Simulation summary

crystal, symmetry, system, method, remark, result
tetragonal Zr₃Hf₂C₂N₃, I4/mmm, -, HSE12s, -, calculated band gap 0.00 eV
tetragonal In₂ZnGeN₄, I-42m, "Au replacing Zn, 1 in 4", r2SCAN meta-GGA, -, lattice constant a 4.842 Å; lattice constant c 9.292 Å; mean distance from the doped site to its 4 nearest neighbours 2.265 Å; change in volume per atom 1.749 %
tetragonal Co₃FeSc₄(100) surface, I4/mmm, 6.5 Å film, HSE06 hybrid DFT, doubtful: it includes the strain energy of another functional's geometry, surface energy 0.85 J/m²
rhombohedral NiCoLa₂O₆, R-3, "Sn replacing Ni, 1 in 4", r2SCAN meta-GGA, -, lattice constant a 5.511 Å; lattice constant c 13.19 Å; mean distance from the doped site to its 6 nearest neighbours 2.035 Å; change in volume per atom 1.899 %
CoPdNi, C2/m, "(100) surface, 21.3 Å film", DFT (PBEsol), -, surface energy 2.08 J/m²
monoclinic Ru₃FeY₂As₂P₂, C2, -, HSE06 hybrid DFT, -, calculated band gap 0.00 eV
monoclinic SrBa₂B₂O₆, C2/m, "neutral B vacancy, 33-atom cell", r2SCAN meta-GGA, -, net spin moment of the cell 3 μB; largest spin moment on one atom 1.035 μB
monoclinic CdMg₂Se₃(010) surface, Cc, 6.3 Å film, DFT-LDA, -, ionization potential 6.10 eV